Calculated properties

1. bare NiAl(110), Mg atom (bonded to 5 C, and to 2 Ni and Al of the surface) of adsorbed MgCp2 (with a ligand detached from its metal), coverage 1.08 per nm²: r2SCAN+rVV10 (remark: partly dissociated, with a bond stretched by over 18%) length of the shortest magnesium–carbon bond 2.36 angstrom, longest Mg-C bond distance 2.44 angstrom, shortest Mg(adsorbate)–Ni(surface) bond length 2.65 angstrom, maximum Mg–Ni bond distance to the substrate 2.87 angstrom, d(Mg–Al_surf) 2.93 angstrom, height h above the top non-H atom of the adsorbate-free slab 2.2 angstrom
2. hexagonal lanthana (space group No. 164), N<sub>O</sub>-N<sub>O</sub> pair, charge +1, spin 1/2, on the O site with 6 La at a mean 2.73 Å and the O site with 4 La at a mean 2.39 Å, about Cs symmetry, nucleus: La with 6 O at 2.33 to 2.73 Å and 1 N at 2.91 Å, 2.91 Å from the atom with the most spin, mean of 2 alike: PBEsol on HSE06 geometries (remark: this charge is never the stable one) site spin magnetisation (Voronoi-cell integration) 0.009 electrons
3. alpha-cristobalite SiO<sub>2</sub> (101) surface carrying 4.9 × 10¹⁴ single silanols/cm², band of the antisymmetric deformation of CH3 bonded to N (12 modes per cell) at the reacting site after the step Ge-O-H* + Hf(NMe2)4 → Ge-O-Hf(NMe2)3* + HNMe2 (earlier: GeCl4 binds at O-H and loses Cl as HCl, then H2O replaces the grafted group's Cl with OH, releasing HCl (three times)), simulation cell of 1.6 nm²: rev-vdW-DF2 (remark: not checked against measurements; the product may have lower forms) IR intensity per cell with the field normal to the surface 20 km/mol
4. bixbyite indium(III) oxide, Mo<sub>In</sub>-Al<sub>In</sub> pair, charge +2, spin 1/2, on the In site with 6 O at a mean 2.18 Å and the In site with 6 O at a mean 2.19 Å, about C1 symmetry, nucleus: In with 6 O at 2.12 to 2.38 Å, 3.35 Å from the atom with the most spin: HSE06 ¹¹⁵In nuclear quadrupole coupling constant -137 MHz, electric field gradient asymmetry parameter 0.69, site spin magnetisation (Voronoi-cell integration) 0.002 electrons, N<sub>s</sub>↑ − N<sub>s</sub>↓ in the atom's PAW sphere 0.001 electrons
5. S-on-O substitution near the interface between an amorphous HfO<sub>2</sub> overlayer and a MoS<sub>2</sub> monolayer, 5.5 Å into the amorphous HfO2 from interface 2, at a site bonded to 3 Hf, Fermi level at the VBM of monolayer MoS2, against orthorhombic S8 and O2 molecules: HISS (remark: one site in one model; not converged with the cell's size; its depth differs with its charge; not checked against measurements) ΔE<sub>f</sub>, charge state +4 -2.02 eV, ΔE<sub>f</sub>, charge state +2 0.92 eV
6. GaN (gallium nitride), Cu<sub>Ga</sub> defect, charge state 0, 2 unpaired spins: r2SCAN (remark: rough, as its electronic state depends on the k-points) on-site force constant of Cu along the softest direction 9.1 eV/Å², intermediate principal on-site spring constant k<sub>mid</sub> of copper 10.2 eV/Å², on-site IFC of Cu (stiffest axis) 12.6 eV/Å²
7. zinc blende Al0.75Sc0.25N with Mg on 2.08% of the cation sites and Zr on 2.08% of the cation sites, stress-free, one quasi-random Al34Sc12ZrMgN48 cell: r2SCAN+rVV10 effective coordination of Zr atoms 4.0, average bond length l<sub>av</sub> of Zr 2.060 angstrom, effective coordination of N atoms 3.8, average bond length l<sub>av</sub> of N 1.941 angstrom
8. aqueous Si-Si cleavage reaction between HF and the SiH(SiH<sub>3</sub>)<sub>2</sub>-SiH<sub>3</sub> cluster model of silicon, direct reaction in 1 M etchant without forming an adduct, 2 extra explicit solvent waters: PBE0-D3(BJ)/SMD//B3LYP-D4 (remark: this method missed its lab check) Gibbs free energy of activation ΔG‡ at 25 °C for the greatest climb from the reactants or any previously reached minimum 137.8 kJ mol⁻¹, per-bond log10 TST rate (rate in s⁻¹) for 1 M etchant at T = 25 °C -11.3
9. wurtzite-structure GaN containing 8.33 at.% zinc and 8.33 at.% zirconium relative to total cations, (0001) film, in-plane biaxial strain +2%, a single quasi-random Ga<sub>40</sub>Zn<sub>4</sub>Zr<sub>4</sub>N<sub>48</sub> configuration: LDA (remark: not checked against measurements) longitudinal acoustic velocity along c (open circuit) 7.29 km s⁻¹
10. the reaction Rh(CH2CHCHCH2)(Cp)* + O* → Rh(Cp)* + CH2CHCHCH2O* on Rh(211): harmonic transition-state theory on RPBE//rev-vdW-DF2 (remark: an adsorbate's ring lies on the surface, and has nearly left its metal; the path may rise further; a much lower path may exist; only an estimate, as no saddle converged) log10 of the backward rate constant in site⁻¹ s⁻¹ at 300 °C and unit coverages -7.1
11. distorted cubic TaN(100) without adsorbates, Si atom (bonded to 2 H and 2 Cl, and to N of the surface) of intact adsorbed SiH2Cl2, surface coverage 0.65 nm⁻²: PBEsol ΔSCF on r2SCAN+rVV10 geometries (remark: not checked against measurements; the thin slab distorts; the surface is metastable, as it has a lower form; the slab is probably too thin, so it may be 0.4 eV off; at best metastable, as a reacted form is lower) work-function-corrected Si 2p3/2 BE shift (adsorbate-free surface Φ added) relative to Si coordinated by 2 H and 2 Cl in gas-phase SiH<sub>2</sub>Cl<sub>2</sub> -3.29 eV
12. SiC (space group P63mc), interstitial He at the C core of the basal 90° Shockley partial, 4H polytype, Burgers vector 1/3⟨1-100⟩, line along ⟨11-20⟩, glide plane (0001), core structure: glide set, with the double-period reconstruction, one defect per 12.3 Å of line: r2SCAN distance between helium and its closest atom in the bulk, charge 0 2.01 angstrom, Löwdin atomic charge on He in the bulk (q = 0) 0.11 e, ΔV<sub>rel</sub> (bulk, q = 0) 3.5 Å³
13. TiAl (space group P4/mmm), He trapped at a vacancy of Ti, He next to 4 Ti and 8 Al, including the vacancy's formation, He taken from He gas, removed Ti referred to the pure element: r2SCAN+rVV10 on rescaled r2SCAN geometries (remark: not checked against measurements; run without spin, though r2SCAN would give the crystal moments) E<sub>sol</sub> (no ZPE) 3.22 eV, heat of solution with the ZPE correction calculated in r2SCAN 3.29 eV
14. InAlP<sub>2</sub> (P-4m2) doped with carbon to 6.8×10²⁰ cm⁻³ (6.25% of the indium sites), ordered alloy, neutral dopants (periodic supercell), pristine r2SCAN lattice, site symmetry C<sub>s</sub>, spin-orbit coupling excluded: r2SCAN (remark: not checked against measurements; another form is close in energy, and other methods may prefer it; other states lie between the host-like edges) calculated bandgap from the top of the filled bands to the bottom of the empty bands in the doped cell, on the sampled k-mesh 0.979 eV
15. Al<sub>5</sub>W (space group No. 182), V<sub>Al</sub>-C<sub>i</sub> pair, Al vacancy at the 6g site: PBEsol + defect scattering theory (remark: not checked against measurements; only the initial slope, as a whole at.% may add far less) direction-averaged residual resistivity per atomic percent in the dilute limit 51.5 μΩ cm per at.%
16. amorphous mixed oxide of indium, gallium and zinc in the atomic proportions 1:4:1, O atom (bonded to 2 Ga and 1 Zn; 2.84 Å from the defect) at interstitial H (charge -1; as H on metal; nearest metals Ga at 1.7 Å, Zn at 1.9 Å, Ga at 2.5 Å, Ga at 2.6 Å and Ga at 3.2 Å): HSE06 on r2SCAN geometries (remark: such values missed their lab check; a learned potential made the glass; usually not the lowest form at this charge) C_Q(¹⁷O) 5.62 MHz
17. CoCl<sub>2</sub>(10-14) + 1 CoCl<sub>2</sub> unit, reaction CoI* + Cl* + HI(g) → CoI2* + HCl(g) at the added Co atom (originally bonded to 4 Cl), cell area 1.49 nm²: HSE06-D3(BJ)//r2SCAN+rVV10 (remark: not checked against measurements) ligand uptake energy (negative = exothermic) -0.34 eV
18. amorphous oxide of Ga and Zn in the atomic ratio 1:5, Zn atom (bonded to 4 O; 3.98 Å from the defect) at an O vacancy (charge +2; the missing O was bonded to 1 Ga and 2 Zn; nearest metals Zn at 2.2 Å, Zn at 2.3 Å, Ga at 2.7 Å, Ga at 3.1 Å and Zn at 3.3 Å): r2SCAN (remark: such values missed their lab check; a learned potential made the glass; includes a lasting rearrangement of the glass) nuclear quadrupole coupling constant C_Q of ⁶⁷Zn 26.7 MHz, quadrupolar asymmetry parameter η<sub>Q</sub> 0.74
19. WSi2 (space group I4/mmm), interstitial H, most stable site, H next to 2 Si and 2 W, H taken from H2 gas: r2SCAN (remark: not checked against measurements) E<sub>sol</sub> (no ZPE) 1.47 eV, ZPE-corrected solution energy 1.55 eV
20. amorphous mixed oxide of indium, gallium and zinc in the atomic proportions 1:3:6, O atom (bonded to 1 In and 3 Zn; 3.24 Å from the defect) at an O vacancy (charge 0; the missing O was bonded to 4 Zn; nearest metals Zn at 1.6 Å, Zn at 1.8 Å, Zn at 1.9 Å, Zn at 2.6 Å and Ga at 3.5 Å): r2SCAN (remark: such values missed their lab check; a learned potential made the glass) C_Q(¹⁷O) -1.00 MHz, quadrupolar asymmetry parameter η<sub>Q</sub> 0.79
21. amorphous Ga2O3, O atom (neighbours Ga at 1.79 Å (which has 4 O), Ga at 1.88 Å (5 O), Ga at 1.99 Å (5 O); 1.44 Å from the defect) at an O vacancy (charge +2; the missing O was bonded to 3 Ga; nearest metals Ga at 1.6 Å, Ga at 2.1 Å, Ga at 2.2 Å, Ga at 3.1 Å and Ga at 3.3 Å): HSE06 on r2SCAN geometries (remark: such values missed their lab check; a learned potential made the glass; includes a lasting rearrangement of the glass) C_Q(¹⁷O) 4.67 MHz, quadrupolar asymmetry parameter η<sub>Q</sub> 0.47
22. regular Si atom (as a self-trapping site) near the interface of SiO2 on Si3N4, distance to interface 2 = 0.8 Å, in a-SiO<sub>2</sub>, nearest neighbors 1 × N, 3 × O: HSE06 (remark: one site in one model) net spin magnetic moment in charge state 0 0.00 μB
23. Nb<sub>2</sub>N (diniobium nitride) (space group No. 162), interstitial Cl (Cl<sub>i</sub>) diffusion, Cl on the N site with that atom kicked out in the ground state, along the fastest diffusion direction, in the (001) plane: RPBE + harmonic transition-state theory on rescaled r2SCAN geometries and vibrations (remark: not checked against measurements; the lowest interstitial has a host atom off its site, which may take a high barrier to reach; in the undisturbed crystal it would dissolve less, bind to vacancies more strongly and perhaps move faster; the small cell strains the saddle, raising its energy; most of the impurity would be trapped at vacancies, so a measured diffusivity would be lower; reaching this path from the most stable site may cost more) common logarithm of the diffusion constant in m² s⁻¹ at 100 °C -20.6, common logarithm of the diffusion constant in m² s⁻¹ at 400 °C -14.7, common logarithm of the diffusion constant in m² s⁻¹ at 800 °C -11.9, effective activation energy of diffusivity, −k<sub>B</sub> d(ln D)/d(1/T), at 400 °C 0.98 eV, base-10 logarithm of the Arrhenius prefactor for diffusion in m²/s at 400 °C -7.3
24. Zn2SnO4 (P4122) with Ge on 3.12% of the Zn sites (7.7×10²⁰ cm⁻³), periodic array of neutral dopants, site beside 6 O, at the undoped r2SCAN lattice, second-lowest competing form, site symmetry 2: r2SCAN (remark: not checked against measurements) energy relative to the preferred form with site symmetry 2 0.28 eV, average distance from Ge to its nearest neighbors 2.210 angstrom, d<sub>min</sub>(Ge–NN) 1.980 angstrom, d<sub>max</sub>(Ge–NN) 2.455 angstrom, Ge offset from the regular lattice position 0.09 angstrom
25. Ir(111) (clean surface), C atom (in C6H18N3Ti; bonded to 3 H and N; one of 6 alike) of the adsorbed product of the step Ti(NMe2)4 → Ti(NMe2)3* + NMe2*, surface coverage 0.98 nm⁻²: RPBE ΔSCF on r2SCAN+rVV10 geometries (remark: not checked against measurements; the product may have lower forms) core-level C 1s binding-energy shift (relative to C bonded to 3 H and N in gaseous Ti(NMe2)4, a mean over 8 such atoms, after adding the adsorbate-free surface's work function) -0.12 eV
26. amorphous mixed oxide of indium, gallium and zinc in the atomic proportions 2:1:2, H atom (of a hydroxyl; nearest O at 0.985 and 1.80 Å; its O has Zn at 1.93 Å (which has 4 O), Zn at 1.96 Å (4 O)) at interstitial H (charge -1; as a hydroxyl; nearest metals Zn at 2.4 Å, In at 2.5 Å, Zn at 2.6 Å, Zn at 3.0 Å and In at 3.0 Å): r2SCAN (remark: such values missed their lab check, which had only other elements; a learned potential made the glass; it may ionize in a larger cell; metals trap two of the electrons, and in HSE06 such forms are almost never as stable as charge +1; includes a lasting rearrangement of the glass) C_Q(²H) 0.232 MHz, quadrupolar asymmetry parameter η<sub>Q</sub> 0.06
27. aqueous cleavage of the Si-H bond of Si(OH)3-H by F⁻ with NH4⁺, with 3 extra water molecules treated explicitly, 1 mol L⁻¹ preassembled etchant, via an associative pathway: ωB97M-V/SMD//B3LYP-D4 (remark: this method missed its lab check) Gibbs free energy of activation ΔG‡ at 25 °C for the greatest climb from the reactants or any previously reached minimum 76.1 kJ mol⁻¹, common logarithm of the transition-state theory (TST) rate per bond per second with 1 molar pre-associated etchant at 25 °C -0.5
28. amorphous oxide of In and Ga in the atomic ratio 1:1, O atom (bonded to 1 In and 2 Ga; 3.43 Å from the defect) at an O vacancy (charge +2; the missing O was bonded to 1 In and 2 Ga; nearest metals Ga at 1.7 Å, Ga at 1.8 Å, In at 2.1 Å, Ga at 2.9 Å and Ga at 3.2 Å): LAK on r2SCAN geometries (remark: such values missed their lab check; a learned potential made the glass; includes a lasting rearrangement of the glass) C_Q(¹⁷O) 5.62 MHz
29. free-standing (010) slab of polar orthorhombic (Pca21) Hf<sub>0.5</sub>Zr<sub>0.5</sub>O<sub>2</sub> with 6 cation layers, polar axis c, Hf and Zr in alternate planes, 2×1 cell, bare, doped with 1 Si for Hf per 53 Å² cell, dopants in the second cation layer: r2SCAN+rVV10 (remark: not checked against measurements) mean Δ bond vector, doped vs undoped, in cation layer 1 from the dopant-side face 0.23 angstrom, mean Δ bond vector, doped vs undoped, in cation layer 2 from the dopant-side face 0.37 angstrom, mean Δ bond vector, doped vs undoped, in cation layer 3 from the dopant-side face 0.17 angstrom, mean Δ bond vector, doped vs undoped, in cation layer 4 from the dopant-side face 0.07 angstrom, mean Δ bond vector, doped vs undoped, in cation layer 5 from the dopant-side face 0.03 angstrom, mean Δ bond vector, doped vs undoped, in cation layer 6 from the dopant-side face 0.01 angstrom
30. baddeleyite-type hafnia, Ag<sub>Hf</sub> defect: G₀W₀@r2SCAN + r2SCAN relaxation energies (remark: less sure for a partly filled d or f shell; a charge may not be stable; the host's gap may be too narrow; not converged with the cell's size; not checked against measurements) charge-state transition level (+/0) referenced to the VBM 0.98 eV
31. α-Al<sub>2</sub>O<sub>3</sub>(0001) (hydroxylated, bridging OH: 15.3 nm⁻²), band of the bend of OH bonded to two Al (one mode per cell) at the reacting site after the step O-MoCl4* + H2O → O-MoCl3(OH)* + HCl (earlier: MoCl5 binds at O-H and loses Cl as HCl), simulation cell of 1.4 nm²: r2SCAN+rVV10 (remark: not checked against measurements; the product may have lower forms) IR intensity per cell with the field normal to the surface 16 km/mol
32. N vacancy in the interfacial region of pseudomorphic Al<sub>0.25</sub>Ga<sub>0.75</sub>N on GaN(0001), 0.9 Å into the GaN from interface 2, the N face, (000-1), of GaN against Al0.25Ga0.75N, total charge +1, reaction: the N vacancy + H2 → 2 H on its cations: r2SCAN + transition-state theory with a kT/h prefactor (remark: one path at one site in one model; the H2 is bound to the site; not checked against measurements) log10 k_−1 (k_−1 in s⁻¹, reverse step, ZPE-corrected) at 125 °C -9.8, log10 k_−1 (k_−1 in s⁻¹, reverse step, ZPE-corrected) at 400 °C -0.3